Simulation summary

VPd₂NiGe₂ (vanadium palladium nickel germanide) in No. 115, (001) facet, film thickness 19.9 Å / hybrid DFT (HSE06) / calculated Eg 0.00 eV
ScFeSi (scandium iron silicide) in No. 129 / rMS-RPBEl / calculated Eg 0.00 eV
Nb₄ZnSnC₂ (niobium zinc tin carbide) in No. 187, (11-20) facet, film thickness 4.8 Å / hybrid DFT (HSE06) / calculated Eg 0.00 eV
CdZn4Se4Te in Imm2 / DFT (r2SCAN) / calculated Eg 1.15 eV